Computed values

PET-OMat-S (machine-learned potential) predicts that a neutral Ga-on-As antisite (site 3 of 3) in Ga2Al2PAs3 (P1) (32-atom cell, from the pure elements) has a formation energy of 2.72 eV.

LDA gives the (112̄0) surface plane of wurtzite AlP (15.5 Å thick film) (remark: doubtful: it includes the strain energy of another functional's geometry) a surface energy of 1.01 J/m².

r2SCAN predicts that the (110) surface of PtCuO2 (Pmna) (8.2 Å film) (remark: doubtful: it includes the strain energy of another functional's geometry) has a surface energy of 1.46 J/m².

PBE predicts that a neutral Li-site vacancy (next to 5 Li, 3 N and 1 O) in rhombohedral Li₁₆N₈Nb₂O (R3̄) (supercell of 27 atoms) has a mean outward shift of the defect site's first shell of neighbours of -0.107 Å and a largest shift of a host atom of 0.411 Å.

PBEsol predicts that the (112̄0) surface plane of rhombohedral AlN₄ScY₂ (R3m) (8.1 Å thick film) has an ionization energy of 3.08 eV.

MACE-MPA-0 (machine-learned potential) predicts that the (010) surface of Al5PAs3Sb (Imm2) (8.2 Å film) has a surface energy of 0.61 J/m².

rev-vdW-DF2 predicts that Se-site Sb (site 3 of 3) in trigonal SSe₃SnZr (P3m1) (16.7% Sb doping, +2.4% biaxial strain in the (0001) plane) has a lattice constant a of 3.873 Å, a lattice constant c of 11.89 Å, a mean distance from the doped site to its 3 nearest neighbours of 3.042 Å and a change in volume per atom of -0.789 %.

LDA predicts that a sheet of SnSb2Te4 (R-3m) (2 layers) has an ionization energy of 5.03 eV.

PET-OMAD-S (machine-learned potential) gives In2AlP2As (Cm) a bulk modulus of 65 GPa.

HSE06@PBE predicts that the (111) surface plane of vacancy-ordered double perovskite Br₆Cs₂Sn (12.5 Å thick film) has a calculated smallest direct gap of 2.635 eV.

r2SCAN predicts that the (010) surface plane of orthorhombic AuPdSn₈ (C222) (5.8 Å thick film) has a density of states within about 0.2 eV of the Fermi level of 0.168 states/eV per atom.

PBE gives TaNbAs2O10 (Pmc21) an electron effective mass of 0.87 electron masses.

SevenNet-l3i5 (machine-learned potential) gives N-site Si (site 1 of 6) in trigonal AlIn₅N₆ (P3m1) (1/18 substitution) a substitution energy of 2.85 eV.

vdW-DF-C09 gives the (100) surface plane of orthorhombic N₂VW (Imm2) (8.4 Å thick film) (remark: doubtful: it includes the strain energy of another functional's geometry) a surface energy of 3.31 J/m².

PET-OMAD-S (machine-learned potential) gives the (112̄0) surface plane of rhombohedral AsGa₂In₂P₃ (R3m) (8.2 Å thick film) a surface energy of 0.63 J/m².

SevenNet-0+D3(BJ) (machine-learned potential) gives GaAl4P3Sb2 (R3m) a formation energy of -0.30 eV per atom.